| formula | symmetry | method | compression modulus [GPa] |
|---|---|---|---|
| RuBe3AlB | R3m | r2SCAN+rVV10 | 210 |
| Mo4O11F | Pc | r2SCAN+U | 35 |